## Cu2C2N2SeS in Pm
HSE06 results
computed band gap: 3.27 eV

## Ga4AlPSb4 in R3m, (11-20) face, d_slab = 8.5 Å
r2SCAN results
ionization potential: 4.96 eV

## Sr2SbBr in I41/amd
OFR2 results
remark: doubtful
electron effective mass: 0.42 m_e

## BeSiP2 in I-42d
r2SCAN results
computed band gap: 1.46 eV

## fergusonite YNbO4 in C2/c, Si substituting for O (4-fold site), 1 in 16
r2SCAN results
computed widest gap near the Fermi level: 2.128 eV
computed gap between filled and empty levels: 0.826 eV
observed: undoped YNbO4 (C2/c): optical gap = 4.1 eV (absorbance spectrum)

## Hf2TaNbGe2 in Immm, (100) surface, 7.6 Å film
r²SCAN+SOC results
remark: doubtful: it includes the strain energy of another functional's geometry
surface energy: 2.47 J/m2

## Sc2CuSe in Cmcm, (001) surface, 11.6 Å film
HSE06 results
computed band gap: 0.00 eV

## Al5PSb4 in I-4, (100) face, d_slab = 14.2 Å
PBEsol results
electron affinity: 4.43 eV

## Ge2Sb4Se3Te5 in Cm, Bi substituting for Te (site 5 of 5), 1 in 15
rVV10 results
substitution energy: 0.51 eV

## MgTa2Pd9 in P4/mmm, Sc dopant on a Ta site, 1/8 substitution
r2SCAN results
remark: doubtful
substitution energy: -2.38 eV

## Ga3AlNAs3 in Pmm2, Ti dopant on a Ga site (site 3 of 3), 1/12 substitution
r2SCAN results
lattice constant a: 3.791 Å
lattice constant b: 3.871 Å
lattice constant c: 10.38 Å
mean distance from the doped site to its 4 nearest neighbours: 2.324 Å
change in volume per atom: -0.415 %

## Ni5Si2 in Cccm, (110) surface, 10.0 Å film
HSE03 results
density of states within about 0.2 eV of the Fermi level: 0.475 states/eV per atom